Simulation summary

When a lone W adatom on the Mn-alloyed Al(111) surface, with Mn in 25% of top-layer sites is calculated with PBEsol (remark: the same calculation in r2SCAN+rVV10 missed its lab check on metal adatoms; the added element's arrangement is assumed; one such structure, met by chance), the adsorption energy relative to the gas-phase atom after incorporation into or restructuring of the surface is -9.135 eV.
When one adsorbed cobalt atom at a step with a triangular microfacet (B type) on the (0001) surface of zinc is calculated with r2SCAN+rVV10 (remark: this method missed its lab check on metal adatoms; one such structure, met by chance), the adsorption energy relative to the gas-phase atom after incorporation into or restructuring of the surface is -3.762 eV.
When a single Co adatom on bare InAs(110) is calculated with r2SCAN+rVV10 (remark: this method missed its lab check on metal adatoms; one such structure, met by chance), the adsorption energy relative to the gas-phase atom after incorporation into or restructuring of the surface is -3.214 eV.
We ran r2SCAN+rVV10 on a single Cr atom adsorbed on clean InP(110) (remark: this method missed its lab check on metal adatoms; one such structure, met by chance) and found that its adsorption energy relative to the gas-phase atom after incorporation into or restructuring of the surface is -2.683 eV.